DFT results

Within r2SCAN+D4, the (0001) surface of In<sub>3</sub>Ag<sub>2</sub> [P-3m1] (t<sub>film</sub> = 11.7 Å) (remark: doubtful: it includes the strain energy of another functional's geometry) is found to have a surface energy σ of 0.6 J m⁻².

The (11-20) surface of MoTiC [P3m1] (t<sub>film</sub> = 4.5 Å) was studied in PET-OMat-S (machine-learned potential), where its surface energy σ equals 2.9 J m⁻².

Within PET-MAD-S 1.6 (machine-learned potential), the (010) surface of Ge5Si3C2 [Cm] (3.7 Å film) is found to have a surface energy σ of 0.8 J m⁻².

Within DFT-PBE, the (11-20) surface of WC-type niobium nitride [P-6m2] (t<sub>film</sub> = 8.9 Å) is found to have a surface energy σ of 2.9 J m⁻².